Calculated properties

When MgCdZn2Se4 [I-42m] is calculated with DFT-PBEsol, the formation energy per atom is -0.77 eV per atom.

When WTa3N4 [P-6m2] is calculated with RPA@r2SCAN, the formation energy per atom is -0.97 eV per atom.

When SnHgMg2 [Fm-3m] is calculated with PET-MAD-S 1.6 (machine-learned potential), the formation energy per atom is -0.15 eV per atom.

When BaY2O2 [I4/mmm] is calculated with hybrid DFT (HSE06), the formation energy per atom is -2.43 eV per atom.